First-principles data

DFT (r2SCAN) gives an O atom (bonded to 2 In, 1 Ga and 1 Zn; 2.56 Å from the defect) at an O vacancy with one H 5.5 Å away (charge +1; as H on metal; the missing O was bonded to 1 In and 2 Ga; the metals nearest to the vacant site are Ga at 1.8 Å, Ga at 2.1 Å, In at 2.3 Å, Ga at 2.8 Å and Ga at 3.3 Å) in amorphous In-Ga-Zn oxide (In:Ga:Zn = 2:3:1) (remark: not checked against measurements; a learned potential made the glass; without the cell's charged background, about 0.2 eV higher per unit of positive charge; with the core hole its sign may differ) an O 1s BE shift (initial state only) vs. mean O BE of the defect-free film of -0.14 eV and an O 1s binding energy shift without final-state effects, relative to the same atom in the absence of the defect of -0.21 eV.